First-principles data

Q: What does r2SCAN give for La4Rh3Ga (space group Pmm2)?
A: The interband ε2 (0.5 eV) is 68, the interband ε2 (0.75 eV) is 48, the interband ε2 (1 eV) is 38, the interband ε2 (1.25 eV) is 28, the interband ε2 (1.5 eV) is 24 and the interband ε2 (2 eV) is 23.